Computed values

Crystal & Space group & Theory & Result \\
\hline
C$_{10}$H$_{11}$N$_{3}$O$_{3}$ & Cc & r2SCAN+rVV10 & nearest neighbours (H–O) 0.99 Å; nearest neighbours (H–N) 1.02 Å; nearest neighbours (C–H) 1.08 Å; nearest neighbours (C–O) 1.24 Å; nearest neighbours (C–N) 1.29 Å; nearest neighbours (C–C) 1.38 Å \\
Co$_{5}$RhIr$_{4}$ & P$\bar{1}$ & r²SCAN & nearest neighbours (Co–Ir) 2.57 Å; nearest neighbours (Co–Rh) 2.58 Å \\
NiCo$_{16}$FeS$_{16}$ & P4/mmm & r²SCAN & nearest neighbours (Co–S) 2.08 Å; nearest neighbours (Fe–S) 2.30 Å; nearest neighbours (Ni–S) 2.36 Å \\
Mg$_{2}$Ir$_{5}$SiB$_{2}$ & P4/mbm & r²SCAN & nearest neighbours (Ir–B) 2.17 Å; nearest neighbours (Ir–Si) 2.52 Å; nearest neighbours (Mg–B) 2.63 Å \\
KNaFe$_{2}$Cl$_{6}$ & C2/c & r2SCAN+U+rVV10 & nearest neighbours (Fe–Cl) 2.27 Å; nearest neighbours (Na–Cl) 2.74 Å; nearest neighbours (K–Cl) 3.16 Å \\
SrCuNiF$_{6}$ & C2 & r2SCAN+U & nearest neighbours (Cu–F) 1.93 Å; nearest neighbours (Ni–F) 1.97 Å; nearest neighbours (Sr–F) 2.40 Å \\
NaHg$_{2}$GaF$_{8}$ & P2/m & r²SCAN & nearest neighbours (Ga–F) 1.89 Å; nearest neighbours (Na–F) 2.16 Å; nearest neighbours (Hg–F) 2.24 Å \\
RbI$_{3}$O$_{8}$ & P$\bar{4}$ & r2SCAN+rVV10 & nearest neighbours (I–O) 1.79 Å; nearest neighbours (Rb–O) 2.72 Å \\
BaCa$_{2}$Mg$_{3}$ & P4/mmm & r²SCAN & nearest neighbours (Ca–Mg) 3.41 Å; nearest neighbours (Ba–Mg) 3.80 Å \\
V2Cu & P21/m & r²SCAN & nearest neighbours (Cu–Cu) 2.46 Å; nearest neighbours (V–V) 2.46 Å \\
BaMgAl$_{2}$Sn & Imm2 & r²SCAN & nearest neighbours (Al–Al) 2.75 Å; nearest neighbours (Al–Sn) 2.77 Å; nearest neighbours (Mg–Al) 2.80 Å; nearest neighbours (Ba–Sn) 3.62 Å \\
Mg$_{2}$RhSi$_{2}$ & C2/m & r²SCAN & nearest neighbours (Rh–Si) 2.35 Å; nearest neighbours (Si–Si) 2.35 Å; nearest neighbours (Mg–Si) 2.77 Å \\
CsIBr6 & C2/m & r2SCAN+rVV10 & nearest neighbours (Br–Br) 2.39 Å; nearest neighbours (I–Br) 2.69 Å; nearest neighbours (Cs–Br) 3.58 Å \\
Cs$_{3}$Ba$_{2}$PuO$_{6}$ & C2/m & r²SCAN & nearest neighbours (Pu–O) 2.17 Å; nearest neighbours (Ba–O) 2.71 Å; nearest neighbours (Cs–O) 2.99 Å \\
Ca$_{8}$Mn$_{5}$Ti$_{3}$O$_{23}$ & Pmm2 & r2SCAN+U & nearest neighbours (Ti–O) 1.80 Å; nearest neighbours (Mn–O) 1.84 Å; nearest neighbours (Ca–O) 2.33 Å \\
Sr$_{4}$CaY$_{3}$Te$_{8}$ & R$\bar{3}$m & r2SCAN+rVV10 & nearest neighbours (Y–Te) 3.12 Å; nearest neighbours (Ca–Te) 3.14 Å; nearest neighbours (Sr–Te) 3.26 Å \\